First-principles data

crystal & symmetry & system & method & remark & result \\
\hline
Ag$_{3}$Au$_{2}$ & Immm, orthorhombic & - & EAM (force field) & without LO-TO splitting & highest phonon wavenumber at q = 0 (without LO–TO splitting) 158 cm⁻¹ \\
La2Au4AgGa3 & C222 & In substituting for Au (site 2 of 3), 1 in 12 & DFT (r2SCAN) & - & energy of substitution 0.3 eV \\